Computed values

crystal & space group & system & theory & remark & energy of formation [eV] \\
\hline
trigonal Ga6P3AsSb2 & P3m1 & neutral vacancy on the Ga sublattice (VGa) (site 1 of 6), 36-site supercell, all Δμ = 0 relative to the elemental phases & PBEsol & doubtful & 1.95 \\
orthorhombic ordered In0.25Ga0.5Al0.25As & Pmm2 & neutral Al-on-In antisite defect (AlIn), 32-site supercell, all Δμ = 0 relative to the elemental phases & LDA & doubtful: it includes the strain energy of another functional's geometry & -0.53 \\
orthorhombic ordered W0.5Mo0.5Rh & Pmm2 & neutral vacancy on the W sublattice (VW), 32-site supercell, all Δμ = 0 relative to the elemental phases & PBEsol & - & 3.10 \\
trigonal In6P4AsSb & P3m1 & neutral vacancy on the In sublattice (VIn) (site 1 of 6), 36-site supercell, all Δμ = 0 relative to the elemental phases & PBEsol & doubtful & 3.98 \\